{"compound": "GeSi13", "space_group": "Cm", "system": "P substituting for Si (site 7 of 7), 1 in 65", "method": "r2SCAN meta-GGA", "substitution energy E_sub [eV]": 0.36}
{"compound": "In4AsPSb2", "space_group": "#82", "method": "HSE06 hybrid DFT", "hole effective mass (harmonic mean over directions) [m₀]": 0.082, "formation energy referenced to the I-42d phases of In2PSb and In2AsSb [meV/atom]": 0.536}
{"compound": "Ca3Y3P3Te2S", "space_group": "#8", "method": "HSE06 hybrid DFT", "mean bond length at the Te site for 6-fold coordination [Å]": 3.111, "mean bond length at the S site for 6-fold coordination [Å]": 2.995}
{"compound": "Hf5Zr3C8 (hafnium zirconium carbide)", "space_group": "#156", "system": "substitutional vanadium impurity at the zirconium site (site 2 of 3), 1 out of 9", "method": "HSE06 hybrid DFT", "remark": "doubtful: it includes the strain energy of another functional's geometry", "substitution energy E_sub [eV]": 1.77}
{"compound": "Sr2Ni3 intermetallic", "space_group": "#71", "system": "(100) slab, 4.2 Å slab", "method": "HSE06 hybrid DFT", "calculated bandgap [eV]": 0.00}
{"compound": "Sc2PdZn5 intermetallic", "space_group": "#11", "system": "Hf_{Sc} defect (10-fold site), 1 out of 8", "method": "HSE06 hybrid DFT", "density of states within about 0.4 eV of the Fermi energy [states/eV per atom]": 0.357}
{"compound": "Cd8Se5Te3", "space_group": "#6", "method": "r2SCAN meta-GGA", "calculated widest band gap in the vicinity of the Fermi level [eV]": 0.768, "calculated E_gap (HOMO-LUMO) [eV]": 0.768}
{"compound": "ThPo2Br2", "space_group": "C2/m", "method": "r2SCAN meta-GGA", "density of states within about 0.2 eV of the Fermi energy [states/eV per atom]": 0.189}
{"compound": "alpha-Nb2C", "space_group": "#62", "system": "Ti_{Nb} defect (site 2 of 2), 1 out of 16", "method": "HSE06 hybrid DFT", "density of states within about 0.4 eV of the Fermi energy [states/eV per atom]": 0.319}
{"compound": "MgZnGa intermetallic", "space_group": "#187", "system": "(11-20) slab, 10.8 Å slab", "method": "r²SCAN+D3(BJ)", "calculated bandgap [eV]": 0.00}
{"compound": "Zr5In3 intermetallic", "space_group": "#193", "system": "neutral O_{i} defect, 32 atoms per supercell", "method": "TPSS", "density of states within about 0.4 eV of the Fermi energy [states/eV per atom]": 0.975}
{"compound": "ZrRuIrAl intermetallic", "space_group": "#216", "system": "(110) slab, 6.6 Å slab", "method": "DFT (PBEsol)", "E_vac − EF [eV]": 4.42}
{"compound": "Zr2WVC4", "system": "(11-20) film, about 8 Å thick, with Nb for the outermost Zr", "method": "HSE06 hybrid DFT", "calculated bandgap [eV]": 0.00}
{"compound": "21R-SiC", "system": "Se_{C} defect (site 1 of 7), doped with 3.57% selenium", "method": "DD-PBE0", "calculated widest band gap in the vicinity of the Fermi level [eV]": 0.781, "calculated E_gap (HOMO-LUMO) [eV]": 0.781, "measured": "undoped SiC (21R, R3m): band gap 2.86 eV (exciton energy gap, at 4.2 or 6 K)"}
{"compound": "AgZnIn intermetallic", "space_group": "#156", "system": "Sn_{In} defect, 1 out of 9", "method": "r2SCAN meta-GGA", "cell parameter a [Å]": 3.148, "lattice parameter c [Å]": 6.695, "volume change per atom [%]": 0.775}
{"compound": "TiCo4Au", "space_group": "F-43m", "system": "V substituting for Ti, 1 in 4", "method": "r²SCAN-L", "remark": "doubtful: it includes the strain energy of another functional's geometry", "substitution energy E_sub [eV]": 1.06}
{"compound": "KTlS (potassium thallium sulfide)", "space_group": "#11", "system": "(100) slab, 11.1 Å slab", "method": "DFT-LDA", "ionization potential [eV]": 3.67}
{"compound": "(010)-oriented imiterite Ag2HgS2 surface", "system": "15.7 Å slab", "method": "r2SCAN meta-GGA", "specific surface energy [J m⁻²]": 0.50}
{"compound": "V2Ru2Ga intermetallic", "space_group": "#63", "system": "(110) slab, 11.9 Å slab", "method": "DFT (PBEsol)", "specific surface energy [J m⁻²]": 2.99}
{"compound": "Pd16Se7 (palladium selenide)", "space_group": "#217", "method": "DFT (PBEsol)", "density of states within about 0.4 eV of the Fermi energy [states/eV per atom]": 0.579}
{"compound": "CaRhN (calcium rhodium nitride)", "space_group": "#123", "system": "(110) slab, 7.5 Å slab", "method": "BLYP", "E_vac − EF [eV]": 3.02}
{"compound": "TiNi4P2 (titanium nickel phosphide)", "space_group": "#136", "method": "DFT (PBEsol)", "density of states within about 0.4 eV of the Fermi energy [states/eV per atom]": 0.754}
{"compound": "ThCrS3", "space_group": "Pnma", "system": "(001) surface, 8.8 Å film", "method": "HISS", "remark": "not the ground state; doubtful: it includes the strain energy of another functional's geometry", "specific surface energy [J m⁻²]": 0.60}
{"compound": "BaNi3P2 (barium nickel phosphide)", "space_group": "#12", "system": "(100) slab, 6.6 Å slab", "method": "r2SCAN meta-GGA", "⟨dNN⟩ [Å]": 2.377, "z_max − z_min of the slab's atomic positions [Å]": 4.504, "shortest interatomic contact [Å]": 2.184}
{"compound": "TeSe2", "space_group": "#166", "system": "sheet, thickness 1 layer", "method": "TPSS", "electron affinity χ [eV]": 5.05}
{"compound": "Ir4Co3Ru2 intermetallic", "space_group": "#44", "method": "HSE06 hybrid DFT", "calculated bandgap [eV]": 0.00}
{"compound": "B1 ZnO", "system": "As_{Zn} defect, 1 out of 16", "method": "r2SCAN meta-GGA", "cell parameter a [Å]": 4.344, "mean distance between the dopant and its 6 nearest neighbours [Å]": 2.211, "volume change per atom [%]": 4.778}
{"compound": "V3Te (vanadium telluride)", "space_group": "#223", "method": "r2SCAN meta-GGA", "Poisson's ratio (Voigt–Reuss–Hill average)": 0.265, "longitudinal sound velocity vl (polycrystalline) [km/s]": 6.453, "S-wave velocity of the polycrystalline material [km/s]": 3.648, "θD^el [K]": 494.3}
{"compound": "Pt8Ni", "space_group": "I4/mmm", "system": "(100) surface, 8.2 Å film", "method": "HSE06 hybrid DFT", "density of states within about 0.2 eV of the Fermi energy [states/eV per atom]": 0.558, "spin polarization near the Fermi level [%]": -32.68, "largest atomic spin magnetic moment [μB]": 1.482}
{"compound": "FrGaS2 (francium gallium sulfide)", "space_group": "#15", "system": "(001) slab, 10.9 Å slab", "method": "HSE06 hybrid DFT", "calculated bandgap [eV]": 3.65}
{"compound": "La3Au2Si4", "space_group": "C2/m", "method": "DFT-LDA", "density of states within about 0.2 eV of the Fermi energy [states/eV per atom]": 0.482}
{"compound": "Y2Au2In", "space_group": "P4/mbm", "system": "neutral Y interstitial, 30-atom cell", "method": "GAM", "density of states within about 0.4 eV of the Fermi energy [states/eV per atom]": 0.640}